Ga3InAs2Sb2 system at a strain level of −2 percent | HSE with spin-orbit coupling, exact exchange interpolated by composition | lowest X- or L-valley energy relative to the Γ conduction-band minimum 0.170 eV
Ga3InAs4 system at a strain level of +2 percent | HSE with spin-orbit coupling, exact exchange interpolated by composition | lowest X- or L-valley energy relative to the Γ conduction-band minimum 0.602 eV
InAs at +0.8% strain | HSE with spin-orbit coupling, exact exchange interpolated by composition | lowest X- or L-valley energy relative to the Γ conduction-band minimum 1.20 eV
In2AsP system at a strain level of −2 percent | HSE with spin-orbit coupling, exact exchange interpolated by composition | lowest X- or L-valley energy relative to the Γ conduction-band minimum 0.879 eV
In2PSb | HSE with spin-orbit coupling, exact exchange interpolated by composition | lowest X- or L-valley energy relative to the Γ conduction-band minimum 0.595 eV
GaIn3As4 system at a strain level of −2 percent | HSE with spin-orbit coupling, exact exchange interpolated by composition | lowest X- or L-valley energy relative to the Γ conduction-band minimum 0.545 eV
Ga2In2As3P system at a strain level of +0.5 percent | HSE with spin-orbit coupling, exact exchange interpolated by composition | lowest X- or L-valley energy relative to the Γ conduction-band minimum 0.495 eV
Ga2AsSb system at a strain level of +2 percent | HSE with spin-orbit coupling, exact exchange interpolated by composition | lowest X- or L-valley energy relative to the Γ conduction-band minimum 0.188 eV
AlIn3Sb4 system at a strain level of +1.4 percent | HSE with spin-orbit coupling, exact exchange interpolated by composition | lowest X- or L-valley energy relative to the Γ conduction-band minimum 0.407 eV
Ga2In2AsSb3 system at a strain level of −2 percent | HSE with spin-orbit coupling, exact exchange interpolated by composition | lowest X- or L-valley energy relative to the Γ conduction-band minimum -0.0106 eV
Ga4AsSb3 at +1.8% strain | HSE with spin-orbit coupling, exact exchange interpolated by composition | lowest X- or L-valley energy relative to the Γ conduction-band minimum -0.152 eV
GaInSb2 at −2% strain | HSE with spin-orbit coupling, exact exchange interpolated by composition | lowest X- or L-valley energy relative to the Γ conduction-band minimum 0.227 eV
GaIn3Sb4 at −0.5% strain | HSE with spin-orbit coupling, exact exchange interpolated by composition | lowest X- or L-valley energy relative to the Γ conduction-band minimum 0.248 eV
GaSb system at a strain level of +1.25 percent | HSE with spin-orbit coupling, exact exchange interpolated by composition | lowest X- or L-valley energy relative to the Γ conduction-band minimum 0.242 eV
In4AsP3 system at a strain level of +1.75 percent | HSE with spin-orbit coupling, exact exchange interpolated by composition | lowest X- or L-valley energy relative to the Γ conduction-band minimum 0.915 eV